A copper atom occupying a gallium lattice site in zinc-blende gallium phosphide (charge -2, no free-carrier scattering, 1e20 defects/cm³) was studied in HSE06 (partly with r2SCAN force constants) + T-matrix and Boltzmann transport (remark: the same calculation in r2SCAN missed its lab check on dopants that give free carriers; the defect's scattering is probably a little low; the change in the bonds probably reaches beyond the atoms calculated), where its average phonon-defect scattering rate at 0.5 THz due to force-constant changes only equals 0.0037 ns⁻¹, its average phonon-defect scattering rate at 1 THz due to force-constant changes only equals 0.064 ns⁻¹, its average phonon-defect scattering rate at 1.5 THz due to force-constant changes only equals 0.40 ns⁻¹, its average phonon-defect scattering rate at 2 THz due to force-constant changes only equals 2.1 ns⁻¹ and its average phonon-defect scattering rate at 3 THz due to force-constant changes only equals 27 ns⁻¹. Within transition-state theory on rev-vdW-DF2//r2SCAN+rVV10, the reaction GeCl4 → GeCl3* + Cl* on clean p(2×2)-reconstructed Si(100) surface with asymmetric dimers (1.18 nm² cell, gas at 10 Pa) (remark: this method missed its lab check on sticking probabilities; a lower path may exist; a lower, reacted state exists) is found to have a log10 of the net rate per site in s⁻¹ at 150 °C, ignoring competing reactions of 3.8, a log10 of the net rate per site in s⁻¹ at 250 °C, ignoring competing reactions of 3.3, a log10 of the net rate per site in s⁻¹ at 350 °C, ignoring competing reactions of 2.9 and a log10 of the net rate per site in s⁻¹ at 450 °C, ignoring competing reactions of 2.6. Within HSE06-D3//r2SCAN+rVV10, XeF$_{2}$ adsorbate on 4H-SiC(0001) with a complete Si–H termination layer (coverage 1.02 per nm², intact) (remark: not checked against measurements; at best metastable, as a reacted form is lower in r2SCAN+rVV10) is found to have an adsorption energy (negative if bound) of -0.26 eV. Within a collision-limit estimate on r2SCAN-D4//PBE0-D3(BJ), the gas-phase reaction TiMeCl3 → TiCl3 + Me (remark: not checked against measurements) is found to have an upper limit of log10 k∞ (k∞ in s⁻¹) at 200 °C of -6.9, an upper limit of log10 k∞ (k∞ in s⁻¹) at 300 °C of -2.7 and an upper limit of log10 k∞ (k∞ in s⁻¹) at 400 °C of 0.3.